ZnLiFrPo₂(100) (I4̄m2), 6.8 Å slab by SG4 → electron affinity χ 3.00 eV
Pb2SeTe (Pmn21), (100) surface, 4.5 Å film by HISS → electron affinity χ 3.34 eV
Li₃K₂Br₅(010) (C2/m), 4.2 Å slab by DFT-r2SCAN → electron affinity χ 1.58 eV
MgAs₂, (001)-oriented slab, around 8 angstroms thick, outermost arsenic swapped out for bismuth by DFT (LDA) → electron affinity χ 3.68 eV
HgCdS₂(112̄0) (P3m1), 6.2 Å slab by HSE12s → electron affinity χ 3.91 eV
ScBiO4 (P2/c), (001) surface, 8.0 Å film by DFT-HSE06 → electron affinity χ 5.80 eV
ZnSr₂PAs(100) (Cmc2₁), 8.4 Å slab by optB88-vdW → electron affinity χ 2.86 eV
Cs2TlAs (P21/m), (010) surface, 5.0 Å film by DFT-HSE06 → electron affinity χ 0.87 eV
CdPo(110) (F4̄3m), 9.5 Å slab by DFT-PBEsol → electron affinity χ 4.11 eV
ZnCu₂Sr₂O₂S₂(100) (I4/mmm), 4.0 Å slab by DFT-PBEsol → electron affinity χ 1.92 eV
InGa2Al3P6 (C2), (100) surface, 11.7 Å film by DFT-HSE06 → electron affinity χ 4.16 eV
CdI₂, two-dimensional (2D) nanosheet by vdW-DF2 → electron affinity χ 4.33 eV
Ga₂SiS(110) (I4̄2d), 9.8 Å slab by DFT-HSE06 → electron affinity χ 4.08 eV
Sc₂Se₂Te(100) (Immm), 7.8 Å slab by DFT-PBEsol → electron affinity χ 4.12 eV
Al₃B₂As₅(112̄0) (R3m), 7.5 Å slab by DFT-r2SCAN → electron affinity χ 4.31 eV
ZnCdMg₂Se₄(112̄0) (P3m1), 4.2 Å slab by DFT-r2SCAN → electron affinity χ 3.21 eV